HF on Si-terminated tetragonal MoSi2(112) with 16.9 preadsorbed F atoms per nm², periodic surface cell of 1.24 square nanometres by r²SCAN+rVV10//rev-vdW-DF2 (remark: the same calculation in rev-vdW-DF2 missed its lab check on clean surfaces; the surface itself rearranges; the layer has a lower arrangement that the search missed; may include a further rebuilding of the surface) → adsorption energy E_ads (negative = bound) -0.31 eV, ΔE_ads relative to the clean surface (positive = weaker adsorption) 0.00 eV